First-principles data

Within r2SCAN+rVV10, the etch step (*O)2SiF2 + PF5(g) → (*O)SiF3 + *OPF4 (PF5 breaking the Si-O back bond; once the site has reacted with 1 HF) on α-cristobalite SiO2(101) with 4.9 single silanols per nm² (1.63 nm² cell) is found to have an E_HOMO − E_vac of the slab before reaction of -8.20 eV, a lowest unoccupied level of the slab relative to the vacuum level before reaction of -1.59 eV and a dipole change Δμ per cell along the outward surface normal (TS minus starting surface) of -0.37 e Å.
The reaction SiH3CH3(g) → SiH3* + CH3* (dissociative adsorption) at the two atoms of one dimer (bare Si and bare Si) on otherwise Cl-terminated Si(001)-(2×1) (cell area 2.36 nm²) was studied in r2SCAN+rVV10 (remark: its k-points omit Γ, so the gap may be too wide), where its E_HOMO − E_vac of the slab before the reaction step equals -6.06 eV and its slab LUMO energy relative to vacuum before the reaction step equals -4.90 eV.
Within r2SCAN+rVV10, the etch step (*N)SiF3 + HF(g) → *NH + SiF4(g) (HF breaking the last Si-N back bond; once the site has reacted with 2 HF; the site also has a dative bond to *NH2) on amorphous Si3N4 functionalized with NH2 (4.3/nm²) and NH (4.3/nm²) (attack on the 1.73 Å bond of Si, initially 1.61, 1.61 and 1.63 Å from its three F neighbours and 1.73 and 2.15 Å from its two N neighbours, 1.16 nm² slab cell) (remark: its edge-sharing tetrahedra may be unusually reactive; one patch of a glass that a learned potential made; one site of one small amorphous model; the surface is metastable, as it has a lower form) is found to have a highest occupied eigenvalue of the reacted slab, referenced to the vacuum level, with no gas-phase products present of -4.64 eV, a lowest unoccupied eigenvalue of the reacted slab, referenced to the vacuum level, with no gas-phase products present of -0.78 eV and a post-reaction outward dipole of the simulation cell minus that of the pre-reaction surface (any gas-phase product excluded) of 0.18 e Å.